Simulation summary

compound, space group, case, method, theoretical band gap [eV]
YScTa2O8, P2, -, CAM-B3LYP, 9.00
LaRhPdP2, P4/nmm, "(100)-oriented surface, 4.2 Å thin film", HSE06 hybrid DFT, 0.00
ordered Mn3Si1.5Ge0.5, R3m, -, GGA-PBEsol, 0.00
Ti4MnSe8, F-43m, -, HSE06 hybrid DFT, 0.00